{"compound": "BaN₃Cl", "space_group": "P2₁/m", "method": "optB88-vdW", "calculated max. energy gap near E_F [eV]": 4.273, "calculated E_gap (HOMO-LUMO) [eV]": 4.273}
{"compound": "Cd6ZnS7", "space_group": "I-4m2", "system": "neutral Zn-on-Cd antisite (site 1 of 3), 28-atom cell", "method": "PBEsol", "calculated max. energy gap near E_F [eV]": 1.095, "calculated E_gap (HOMO-LUMO) [eV]": 1.095}
{"compound": "Hf3Zr2S9Se", "space_group": "P3m1", "system": "neutral S vacancy (site 8 of 9), 45-atom cell", "method": "r²SCAN+D3(BJ)", "remark": "doubtful", "calculated max. energy gap near E_F [eV]": 1.022}
{"compound": "MnSr₂AsO₆", "space_group": "I4/m", "system": "Br replacing O (BrO) (site 1 of 2), 1 out of 24", "method": "HSE06", "calculated max. energy gap near E_F [eV]": 0.424, "calculated E_gap (HOMO-LUMO) [eV]": 0.000, "cell spin magnetic moment [μB]": 17, "largest atomic spin magnetic moment [μB]": 3.996}